DFT results

LAK run on trigonal Se (P3_121), at 1 GPa (remark: doubtful: it includes the strain energy of another functional's geometry) finished: enthalpy relative to the C2/m structure = -348.1 meV/atom
PET-OMAD-S (machine-learned potential) run on Al2O3 (R3m), at 7.5 GPa finished: enthalpy relative to the C2/m structure = 55.66 meV/atom
r2SCAN+rVV10 run on CrBr2 (P4_2/mnm), at 3 GPa (remark: doubtful: it includes the strain energy of another functional's geometry) finished: enthalpy relative to the C2/m structure = 29.90 meV/atom
r2SCAN+rVV10 run on InS (P-6m2), at 1.5 GPa (remark: doubtful: it includes the strain energy of another functional's geometry) finished: enthalpy relative to the C2/m structure = 23.92 meV/atom